DFT results

diamond cubic Si (Fd-3m), Al on Si's site next to B on Si's site, charge -1, spin 1/2, about C3v symmetry, nucleus: Si with 1 B at 2.04 Å and 3 Si at 2.39 to 2.40 Å, 2.04 Å from the atom with the most spin, mean of 3 alike by hybrid DFT (HSE06) (remark: probably depends on the cell's size; rough, as it's sensitive to the k-mesh; the isotropic part lacks core polarization) -> Si-29 contact hyperfine constant 12.1 MHz, silicon-29 dipolar hyperfine coupling constant (A∥ − A$_{iso}$)/2 -1.69 MHz